## defective TiO2 (structure type α-PbO2) with 1 O missing and 2 Ti substituted by Gd in 16 f.u., stress-free, lowest-energy arrangement identified
LDA results
remark: the same calculation in r2SCAN+rVV10 missed its lab check; the rutile cell is partly reconstructed; the rutile cell can't hold a distortion that may lower it; the α-PbO2-type cell is partly reconstructed; these methods wrongly put other TiO2 phases below rutile; the α-PbO2-type cell's phonons weren't tested
E_rel (rutile reference): -84.3 meV per formula unit

## anatase-phase TiO2 in which 1 Y and 1 Ta replace Ti atoms in a cell of 8 formula units, stress-free, lowest-energy arrangement identified
PBEsol results
remark: the same calculation in r2SCAN+rVV10 missed its lab check; these methods wrongly put other TiO2 phases below rutile
E_rel (rutile reference): -66.6 meV per formula unit

## anatase TiO2 with 2 Zr for Ti in 8 formula units, one quasi-random cell, stress-free
PBEsol results
remark: the same calculation in r2SCAN+rVV10 missed its lab check; these methods wrongly put other TiO2 phases below rutile
E_rel (rutile reference): -68.3 meV per formula unit

## Sn-substituted α-PbO2-type TiO2 (7 Sn_Ti per 8 f.u.), one special quasirandom structure, stress-free
HSE06 on r²SCAN+rVV10 geometries results
remark: the same calculation in r2SCAN+rVV10 missed its lab check; these methods wrongly put other TiO2 phases below rutile; the α-PbO2-type cell's phonons weren't tested
E_rel (rutile reference): 37.6 meV per formula unit

## erbium-doped TiO2 anatase (2 Er in place of titanium and 1 vacant oxygen site in 12 formula units), stress-free, lowest-energy arrangement identified
r²SCAN+rVV10 results
remark: this method missed its lab check; the rutile cell can't hold a distortion that may lower it; these methods wrongly put other TiO2 phases below rutile
E_rel (rutile reference): -17.3 meV per formula unit

## brookite TiO2 with 1 Al for Ti and 1 Sb for Ti in 8 formula units, stress-free, lowest-energy arrangement identified
r²SCAN+rVV10 results
remark: this method missed its lab check; these methods wrongly put other TiO2 phases below rutile; the brookite cell's phonons weren't tested
E_rel (rutile reference): 30.2 meV per formula unit

## α-PbO2-type TiO2 with 1 Mg for Ti and 2 Sb for Ti in 8 formula units, lowest arrangement found, stress-free
r²SCAN+rVV10 results
remark: this method missed its lab check; these methods wrongly put other TiO2 phases below rutile; the α-PbO2-type cell's phonons weren't tested
E_rel (rutile reference): -6.5 meV per formula unit

## anatase-type TiO2 containing 2 interstitial H and 2 Ti-site Sc for every 8 formula units, stress-free, lowest-energy arrangement identified
PBEsol results
remark: the same calculation in r2SCAN+rVV10 missed its lab check; these methods wrongly put other TiO2 phases below rutile
E_rel (rutile reference): -4.6 meV per formula unit

## anatase TiO2 with 6 Hf for Ti in 8 formula units, one quasi-random cell, stress-free
LDA results
remark: the same calculation in r2SCAN+rVV10 missed its lab check; these methods wrongly put other TiO2 phases below rutile
E_rel (rutile reference): -27.3 meV per formula unit

## TiO2 (brookite, 4 Sn in place of Ti per 8 f.u. cell), one special quasirandom structure, stress-free
r²SCAN+rVV10 results
remark: this method missed its lab check; these methods wrongly put other TiO2 phases below rutile; the brookite cell's phonons weren't tested
E_rel (rutile reference): 83.3 meV per formula unit

## defective TiO2 (structure type α-PbO2) with 1 O missing and 1 Ti substituted by Ca in 8 f.u., stress-free, lowest-energy arrangement identified
LDA results
remark: the same calculation in r2SCAN+rVV10 missed its lab check; the α-PbO2-type cell is partly reconstructed; these methods wrongly put other TiO2 phases below rutile; the α-PbO2-type cell's phonons weren't tested
E_rel (rutile reference): -90.9 meV per formula unit

## 8-formula-unit anatase TiO2 cell containing 1 La_Ti and 1 F_O, stress-free, lowest-energy arrangement identified
HSE06 on r²SCAN+rVV10 geometries results
remark: the same calculation in r2SCAN+rVV10 missed its lab check; the rutile cell is partly reconstructed; these methods wrongly put other TiO2 phases below rutile
E_rel (rutile reference): -73.3 meV per formula unit